First-principles data

| formula | space group | system | theory | remark | result |
|---|---|---|---|---|---|
| an adlayer of acac on Mo(321) | - | 1.11 nm² cell, acac: acetylacetonate | optB88-vdW//rev-vdW-DF2 | not checked against measurements | E_f/adsorbate (mean) at 0.9 per nm², gas references CH4, H2O and H2 1.83 eV; E_f/adsorbate (mean) at 1.8 per nm², gas references CH4, H2O and H2 1.70 eV; E_f/adsorbate (mean) at 2.7 per nm², gas references CH4, H2O and H2 1.98 eV; E_f/adsorbate (mean) at 3.6 per nm², gas references CH4, H2O and H2 2.31 eV |
| heavily silicon-doped InP (F-43m, 1.2×10²¹ dopant atoms/cm³ on 6.25% of the phosphorus sites) | - | periodic array of neutral dopants, at the undoped r2SCAN+rVV10 lattice, no spin-orbit coupling | TASK on r2SCAN geometries | not checked against measurements | valence-band shift ΔEv relative to the undoped crystal, aligned at the host cores 0.255 eV; spectral weight retained by the valence band edge 88 %; Si character at the top of the valence band 8.4 %; CBM shift upon doping, with host-core alignment 0.173 eV; Bloch character retained by the conduction band edge 96 %; atom-projected weight of Si at the conduction band edge EC 1.8 % |
| NH2/NH-terminated β-Si3N4(0001) (6.0 NH2/nm², 6.0 NH/nm²) | - | etch step (*N)2(*NH)Si(CH3) + HF(g) + H2O(g) → (*N)2(*NH)SiF + CH4(g) + H2O(g) (HF replacing CH3, with H2O as the proton's relay), 1.50 nm² cell | r2SCAN+rVV10 | - | new Si-F bond length in the product 1.62 Å |
| dissociation of adsorbed Al(C2H5)Br into adsorbed AlBr and C2H5 on the Al-terminated Al3Ta(110) surface | - | - | harmonic transition-state theory on RPBE//rev-vdW-DF2 | the saddle has no imaginary mode on a rigid slab | log10(kf/s⁻¹) at 200 °C 3.9; log10(kf/s⁻¹) at 300 °C 5.3; log10(kf/s⁻¹) at 400 °C 6.4 |
| acetone adsorbed on Si0.5Ge0.5(100)-(2×1), with one H on each dimer atom | - | coverage 0.82 per nm², intact | HSE06-D3//r2SCAN+rVV10 | not checked against measurements; one random arrangement of the alloy; at best metastable, as a reacted form is lower in r2SCAN+rVV10 | adsorption energy (negative if bound) -0.39 eV |
| diamond cubic silicon | Fd-3m, #227 | pair made of substitutional Ag and a H interstitial defect, net spin 2 μB at charge 0 and 1 μB at charge -1 | DD-r2SCAN | the spin is unsure | generalized coordinate change ΔQ, charge states 0/-1 2.36 amu^½ Å; largest atom displacement on changing charge state, 0/-1 0.22 Å |
| gaseous AgF2 | - | name: silver difluoride | ωB97M-V//ωB97X-D3(BJ) | - | Ag 4d character of the added electron's orbital in the geometry-optimised anion 47 %; F 2p character of the added electron's orbital in the geometry-optimised anion 30 %; Ag 5s character of the added electron's orbital in the geometry-optimised anion 20 %; rms radius of the added electron's orbital at the anion equilibrium geometry 1.5 Å |
| trisilylamine adsorbed on fluorinated monoclinic HfO2(-111), with 18.3 F per nm² | - | coverage 0.76 per nm², intact | r2SCAN+rVV10 | not checked against measurements; the surface is metastable, as it has a lower form; a bond of the surface opens | adsorption energy (negative if bound) -0.68 eV |